At the ωB97M-V//ωB97X-D3(BJ) level, gaseous Rh(O2CH) (name: (formato)rhodium) (remark: a ground state's spin is unsure) shows a Rh 5s share of the extra electron's orbital in the relaxed anion of 78 %, a O 2p share of the extra electron's orbital in the relaxed anion of 5 %, a share of the extra electron's orbital in the relaxed anion that lies outside the free atoms' occupied shells of 14 % and a root-mean-square radius of the extra electron's orbital in the relaxed anion of 2.3 Å.
According to ωB97M-V//ωB97X-D3(BJ), gaseous Rh(allyl) (name: (allyl)rhodium) (remark: more diffuse functions might bind the anion more) has a Rh 5s share of the extra electron's orbital in the relaxed anion of 68 %, a share of the extra electron's orbital in the relaxed anion that lies outside the free atoms' occupied shells of 23 % and a root-mean-square radius of the extra electron's orbital in the relaxed anion of 3.1 Å.
According to ωB97M-V//ωB97X-D3(BJ), gaseous Rh(C5Me5) (name: (pentamethylcyclopentadienyl)rhodium) has a Rh 5s share of the extra electron's orbital in the relaxed anion of 85 %, a share of the extra electron's orbital in the relaxed anion that lies outside the free atoms' occupied shells of 10 % and a root-mean-square radius of the extra electron's orbital in the relaxed anion of 2.6 Å.
According to ωB97M-V//ωB97X-D3(BJ), gaseous Rh(EtCp) (name: (ethylcyclopentadienyl)rhodium) has a Rh 5s share of the extra electron's orbital in the relaxed anion of 84 %, a share of the extra electron's orbital in the relaxed anion that lies outside the free atoms' occupied shells of 12 % and a root-mean-square radius of the extra electron's orbital in the relaxed anion of 2.5 Å.